DFT results

LaSeF (P-6m2, No. 187) was studied in r2SCAN shifted to the HSE06 gap, where its computed onset above band gap equals 0.05 eV, its onset of direct absorption at 10 per μm equals 3.51 eV, its direct absorption at 589 nm equals 0.00 per μm and its efficiency of an ideal solar cell 0.5 μm thick by direct absorption equals 17.2 %.
Within r2SCAN+U shifted to the HSE06 gap, RaSr2CoO5 (I4/mcm, No. 140) is found to have a computed onset above band gap of 0.09 eV, an onset of direct absorption at 10 per μm of 1.70 eV, a direct absorption at 589 nm of 14 per μm and an efficiency of an ideal solar cell 0.5 μm thick by direct absorption of 28.1 %.